Calculated properties

Within HSE, PdLa<sub>2</sub>Ge<sub>2</sub> [C2/m] is found to have a calculated electronic band gap of 0.00 eV. Within HSE, BeK<sub>2</sub>Te<sub>2</sub> [Ibam] is found to have a calculated electronic band gap of 3.33 eV. Within r²SCAN, NpCuAs2 [P4/nmm] is found to have a calculated electronic band gap of 0.00 eV. Within HSE, Tl2AgCuSe4 [I-4] is found to have a calculated electronic band gap of 0.00 eV.